DFT results

one Ne atom on free-standing monolayer 1H-MoS2 with two S vacancies, one in each face and as close as they can be | rev-vdW-DF2 on r2SCAN+rVV10 geometries (remark: r2SCAN+rVV10 missed its lab check on the few such cases measured; bonds of the sheet break open; assumes that the spin changes freely; partly strain, at r2SCAN+rVV10's lattice constant) | permeation barrier from the physisorbed state 6.73 eV